First-principles data

thermal ALD of Mo on Mo(110) from MoF5, then SiH(CH3)3, doses: 10 Pa for 2 s then 100 Pa for 10 s, with 5 s purges; a mean-field microkinetic model on RPBE//rev-vdW-DF2 (worse than guessing on published processes) (remark: this model missed its lab check; saturation is unsure, as dense layers rebuild the surface; no growth of Mo; that may be false, as this functional puts deposition too far uphill); net Mo atom uptake per ALD cycle at 100 °C 0.00 atoms/nm²; net Mo atom uptake per ALD cycle at 200 °C 0.00 atoms/nm²